Simulation summary

- Lu2MoO6 (C2/c): r2SCAN shear modulus 58 GPa, Young's modulus 152 GPa